Calculated properties

With PBEsol, we obtain for CdZnSe2 [P3m1, trigonal] (+3% [1-100]/[0001] shear strain) (remark: doubtful: the differences between the cells may be largely numerical noise or rounding) a hole eff. mass (directional harmonic avg.) of 0.193 m_e.